First-principles data

LC-ωPBE-D3(BJ)/SMD//B3LYP-D4 predicts that the aqueous cleavage of the Si-Si bond of Si(SiH3)2(OH)-SiH3 (a cluster model of silicon) by F⁻ (3 further explicit waters, etchant at 1 mol/L, associative path) (remark: this method missed its lab check) has a relative Gibbs energy of the pre-reactive complex (25 °C, separated reactants as zero) of 21.6 kJ mol⁻¹, a Gibbs free energy of the first transition state (Si-F bond formation) relative to the separated reactants at 25 °C of 55.3 kJ mol⁻¹, a ΔG(separated reactants → intermediate adduct) at 25 °C of 49.6 kJ mol⁻¹, a TS2 free energy referenced to the infinitely separated reactants (Si–Si bond rupture and H transfer, 25 °C) of 92.9 kJ mol⁻¹ and a Gibbs free energy of the product complex relative to the separated reactants at 25 °C of -33.3 kJ mol⁻¹.

HSE06-D3//r²SCAN+rVV10 gives Sn(NMe2)4 adsorbed on chlorinated rutile TiO2(110), with 2.6 terminal Cl and 2.6 bridging Cl per nm² (undissociated, 0.87 molecules/nm²) (remark: not checked against measurements; the gap nearly closes, so it's sensitive to the cell and method; depends on the slab's thickness; a bond of the surface opens) a ΔE$_{ads}$ (negative means binding) of -1.17 eV.

HSE06 on r²SCAN geometries predicts that an O atom (bonded to 1 Ga and 3 Zn; 2.73 Å from the defect) at interstitial H (charge -1; as H on metal; nearest metals Zn at 1.5 Å, In at 2.0 Å, In at 3.3 Å, Zn at 3.6 Å and In at 3.7 Å) in amorphous In-Ga-Zn-O (In:Ga:Zn = 1:1:2) (remark: such values missed their lab check; a learned potential made the glass; usually not the lowest form at this charge; includes a lasting rearrangement of the glass) has an electric quadrupole coupling constant C_Q of the O-17 nucleus of 3.50 MHz.

r²SCAN + dilute-defect thermodynamics with r²SCAN vibrations gives Al vacancy in PtAl2 [Fm-3m] (remark: this method missed its lab check on diffusion in compounds) a log10 of the equilibrium defect site fraction (per lattice site) at 400 °C, on-stoichiometry of -15.1, a lg c$_{d}$ at thermal equilibrium, 400 °C, +0.2 at.% Al off stoichiometry, c$_{d}$ per lattice site of -17.3 and a lg c$_{d}$ at thermal equilibrium, 400 °C, +0.2 at.% Pt off stoichiometry, c$_{d}$ per lattice site of -14.0.

rev-vdW-DF2 gives the reaction Mo(cyclo[CCHCHCHCH])(Cp)* → Mo(Cp)* + cyclo[CCHCHCHCH]* on Mo(110) (remark: this method puts whole depositions too far uphill) a reaction energy E$_{rxn}$, non-interacting separate adsorbates of 0.20 eV.

binary-encounter-Bethe (BEB) theory on Hartree-Fock orbitals with an ωB97M-V threshold gives gaseous CaBr (name: calcium monobromide) (remark: not checked against measurements) a peak electron-impact TICS of 9.53 Å² and an electron energy at the peak of the ionisation cross section of 42 eV.

optB88-vdW//rev-vdW-DF2 predicts that SiH$_{3}$CH$_{3}$ on Si-terminated TiSi(210) (b < c < a setting) (remark: the same calculation in rev-vdW-DF2 missed its lab check) has a binding energy to the surface (negative if bound) of -1.09 eV and a formation energy (gas-phase references: CH$_{4}$, SiH$_{4}$, H$_{2}$) of -0.85 eV.

ωB97M-V//r²SCAN+rVV10 predicts that the etch step (*Si)3SiF + H2O2(g) → (*Si)2SiF(OH) + *Si(OH) (H2O2 breaking the Si-Si back bond) on Si(111) covered by 1 ML H (one per top Si atom) (1.15 nm² slab cell) (remark: not checked against measurements) has a ΔE$_{rxn}$ (separated reactants → product) of -3.92 eV.

spin-polarized r²SCAN+rVV10 on geometries relaxed without spin gives a wurtzite Al$_{0.67}$Sc$_{0.33}$N(0001) capacitor with short-circuited Pt(111) electrodes (8 cation planes thick, ordered alloy with zigzag chains of the rarer cation, fcc Pt strained to fit the film, abrupt single-domain model, with 1/3 N added for each outermost cation at its top interface, polarized toward the top interface) (remark: the same calculation in HSE06 missed its lab check) an electron Schottky barrier height with polarization pointing away from the interface of 1.82 eV, an electron barrier Φ$_{e}$ at the interface with positive bound polarization charge of 2.17 eV, a p-type SBH (polarization away from the interface) of 1.49 eV and a hole SBH at the interface on the head side of the polarization vector of 1.13 eV.

rev-vdW-DF2 predicts that the band of the antisymmetric N-H stretch of NH2 bonded to Si (one mode per cell) at the reacting site before the step N-MoF5* + N2H4 → N-MoF4(NHNH2)* + HF (earlier: MoF6 binds at N-H and loses F as HF; one surface proton had also moved) on β-Si3N4(0001) with 6.0 NH2 and 6.0 NH per nm² (1.5 nm² cell) (remark: not checked against measurements) has an infrared band strength per cell for out-of-plane polarisation of 0.7 km/mol.

PBEsol ΔSCF on r²SCAN+rVV10 geometries gives a C atom (bonded to H, O and C) of intact adsorbed MeCHO on bare Cu(111) (coverage 1.14 per nm²) (remark: not checked against measurements) a core-level C 1s binding-energy shift (relative to C bonded to H, O and C in gaseous MeCHO, after adding the adsorbate-free surface's work function) of -3.28 eV.

CCSD(T)//ωB97X-D3(BJ) gives the gas-phase dissociative electron attachment e⁻ + ZnEt2 → ZnEt + C2H5⁻ (remark: not checked against measurements) a thermodynamic energy threshold E$_{thr}$ at 0 K of 3.14 eV.

rev-vdW-DF2 predicts that Nb2F5 [Im-3m] (remark: not checked against measurements; has imaginary modes; open d shells are described poorly without a U) has a Gibbs free energy of formation at 200 °C from solid Nb and F$_{2}$ gas at 1 bar (harmonic approximation) of -2.537 eV per atom, a Gibbs free energy of formation at 300 °C from solid Nb and F$_{2}$ gas at 1 bar (harmonic approximation) of -2.477 eV per atom and a Gibbs free energy of formation at 400 °C from solid Nb and F$_{2}$ gas at 1 bar (harmonic approximation) of -2.417 eV per atom.

r2SCAN gives an O atom (bonded to 2 In and 1 Zn; to 2 In and 2 Zn without the defect; 3.54 Å from the defect) at interstitial H (charge -1; as a hydroxyl; nearest metals Ga at 2.5 Å, Zn at 2.7 Å, In at 2.8 Å, Ga at 3.4 Å and Zn at 3.6 Å) in amorphous In-Ga-Zn-O (In:Ga:Zn = 1:1:4) (remark: such values missed their lab check; a learned potential made the glass; metals trap two of the electrons, and in HSE06 such forms are almost never as stable as charge +1; includes a lasting rearrangement of the glass; the sign means little, as η is near 1) an electric quadrupole coupling constant C_Q of the O-17 nucleus of 3.91 MHz and a η$_{Q}$ of 0.94.

ωB97M-V//PBE0-D3(BJ) predicts that the gas-phase reaction Ta(OEt)5 + H2O → Ta(OH)(OEt)4 + EtOH (remark: not checked against measurements) has a reaction enthalpy at 298 K of 12.0 kJ mol⁻¹, a Gibbs free energy of reaction at 298 K and 1 bar of 4 kJ mol⁻¹, a Gibbs free energy of reaction at 500 K and 1 bar of -3 kJ mol⁻¹ and a Gibbs free energy of reaction at 700 K and 1 bar of -11 kJ mol⁻¹.

r2SCAN predicts that an In atom (neighbours O at 2.02, 2.10, 2.11, 2.20 and 2.27 Å; nearest metal Ga at 3.17 Å; 5.28 Å from the defect) at an O vacancy (charge +1; the missing O was bonded to 1 In and 2 Ga; nearest metals Ga at 2.1 Å, Ga at 2.5 Å, In at 2.6 Å, In at 3.3 Å and Ga at 3.3 Å) in amorphous indium gallium oxide with an atomic In:Ga ratio of 2:1 (remark: not checked against measurements; a learned potential made the glass; it may ionize in a larger cell; this method's Ga and In couplings were 30 to 70% too small in two measured radicals; the isotropic part lacks core polarization; this form is never the stable one in HSE06) has an isotropic hyperfine constant A$_{iso}$ of ¹¹⁵In of 241 MHz, a ¹¹⁵In hyperfine interaction along the principal axis of weakest coupling of 238 MHz, a ¹¹⁵In A-tensor principal value (middle by absolute value) of 238 MHz and a principal value of A(¹¹⁵In) with the largest magnitude of 246 MHz.

r²SCAN+rVV10 predicts that the reaction Si-O + H2O → Si-OH + H-O of one molecule with one Si-O bond in borosilicate glass with a 4:15 molar ratio of boron to silicon (model composition Si$_{30}$B$_{8}$O$_{72}$) (at one 1.63 Å bond picked for a low transition state and for a low product, with the attacked Si bonded to 4 O, and the leaving O to 1 B and 1 Si at an angle of 137° to the bond) (remark: this method missed its lab check on reaction energies; the glass is a bond-switching model) has a reaction energy ΔE referenced to the isolated molecule and the bare glass, negative if favorable of -0.83 eV.

B2GP-PLYP-D3(BJ)//ωB97X-D3(BJ) gives the SbHF + F⁻ channel of DEA to gaseous SbHF$_{2}$ (remark: not checked against measurements) a thermodynamic energy threshold E$_{thr}$ at 0 K of 1.26 eV.

r²SCAN + T-matrix predicts that Sr on Al's site in α-Al2O3 [R-3c] (charge -1, Sr relaxed off the site) (remark: not checked against measurements; the defect's scattering is probably a little low; a weak resonance can come from the cell's size) has a ν$_{res}$ for phonon scattering of 3.7 THz.

r2SCAN gives a substitutional nitrogen impurity (N_O) in an amorphous oxide of In and Ga in the atomic ratio 1:2 (at the position of a host O atom formerly bound to Ga (1.86 Å), Ga (1.87 Å) and Ga (2.06 Å)) (remark: a learned potential made the glass; not checked against measurements, and a related check on crystals missed; a single hole may be bound too weakly; one site in one model) a U_eff of 0.45 eV.

scalar-relativistic CCSD(T) gives an isolated pair of neutral Xe and W atoms (lowest electronic state found, relative to the separate atoms) (remark: not checked against measurements; lacks spin-orbit coupling, which matters here) an E$_{int}$ at R = 1.2 Å of 141.9 eV, an E$_{int}$ at R = 1.3 Å of 96.76 eV, an E$_{int}$ at R = 1.4 Å of 65.81 eV, an E$_{int}$ at R = 1.5 Å of 44.82 eV, an E$_{int}$ at R = 1.6 Å of 30.34 eV and an E$_{int}$ at R = 1.8 Å of 13.86 eV.

LDA gives Si-substituted Hf$_{0.5}$Zr$_{0.5}$O$_{2}$ (monoclinic, P21/c) with a Si cation fraction of 6.25% (ε$_{xx}$ = ε$_{yy}$ = -2% referred to the polar phase's (001) plane, this phase's own lowest-energy orientation, one SQS realization, Hf$_{15}$Zr$_{15}$Si$_{2}$O$_{64}$) (remark: not checked against measurements; the monoclinic phase is strongly distorted) an average clamped static dielectric constant of 18.4, a static κ normal to the film at fixed strain, long axis out-of-plane, 2-fold axis in-plane of 16.8, an orientationally averaged ε$_{∞}$ of 5.05, a lowest eigenvalue of the clamped static dielectric tensor of 16.3, an intermediate principal component of the static permittivity tensor (clamped) of 17.4 and a highest principal static relative permittivity at constant strain of 21.4.

B2GP-PLYP-D3(BJ)//ωB97X-D3(BJ) predicts that the gas-phase dissociative ionization e⁻ + Ti(NEtMe)3 → Ti(NEtMe)2⁺ (rearranged) + NEtMe + 2 e⁻ (remark: not checked against measurements) has a thermodynamic energy threshold E$_{thr}$ at 0 K of 8.77 eV.

r²SCAN ΔSCF on r²SCAN+rVV10 geometries gives an O atom (in ClMoO2; bonded to Mo; accepting an H bond from O; one of 2 alike) of the adsorbed product of the step O-H* + MoO2Cl2 → O-MoO2Cl* + HCl on amorphous InGaZnO4 with 6.9 OH per nm² (coverage 0.86 per nm²) (remark: its lab check passed, but had no case like this; one small patch, and a learned potential made the glass; the surface is metastable, as it has a lower form; the product may have lower forms) an O 1s core-level shift excluding final-state screening, relative to the same line of the substrate of 1.27 eV.